Simulation summary

| crystal | space group | system | functional | remark | result |
|---|---|---|---|---|---|
| Ca₆Al₇O₁₆F | I4̄2d, No. 122 | - | Boltzmann equation in r2SCAN | - | relative coherence contribution to the lattice thermal conductivity at 300 K (BTE, r2SCAN) 55.94 %; mean relative phonon linewidth at 300 K (r2SCAN) 4.1 % |
| RbAuS₃ | C2/c, No. 15 | - | HSE | - | calculated E_g (direct) 2.95 eV |
| LaLuS₃ | Pnma, No. 62 | - | r²SCAN | - | total magnetic moment per atom 0.00 μB/atom |
| Sc₂HfO₅ | Pnma, No. 62 | - | r²SCAN | - | total magnetic moment per atom 0.00 μB/atom |
| Ti4As3 | I-43d | - | r2SCAN+rVV10 | - | bulk modulus B_0 145 GPa |
| wurtzite-derived Zn₂PN₃ | - | - | HSE | - | calculated E_g (direct) 4.97 eV; calculated density 5.38 g/cm³; decomposition energy (negative if stable) -177 meV/atom |
| Ti₅VFe₄ | P4/mmm, No. 123 | - | r²SCAN | - | bulk modulus B_0 177 GPa |
| ScAsS | Pnma, No. 62 | temperature: 300 | Boltzmann equation in r2SCAN | without scattering by electrons | average lattice thermal conductivity at 300 K from the Boltzmann transport equation with r2SCAN 8.60 W m⁻¹ K⁻¹; smallest principal value of the lattice thermal conductivity tensor at 300 K calculated with the r²SCAN functional 3.14 W m⁻¹ K⁻¹; ratio of maximum to minimum directional lattice thermal conductivity at 300 K from the Boltzmann transport equation with the r2SCAN functional 3.71 |
| InSi₃C₃N(011) surface | Pm, No. 6 | - | r²SCAN | may be polar | specific surface energy 2.09 J/m^2 |
| HfVCl6 | P-31c | - | r2SCAN+U+rVV10 | the magnetic order is undecided | maximum local magnetic moment 2.46 μ_B; J_s 0.00 T; energy advantage of parallel spin alignment over the best alternative arrangement 0.0 meV per magnetic atom |
| Li₆Sr₅(010) surface | Cmmm, No. 65 | - | r²SCAN | - | specific surface energy 0.38 J/m^2 |
| ordered In₀.₂₅Al₀.₇₅Te | P6₃mc, No. 186 | - | r²SCAN | - | calculated density 4.34 g/cm³; decomposition energy (negative if stable) 10 meV/atom; cohesion energy 3.25 eV atom⁻¹ |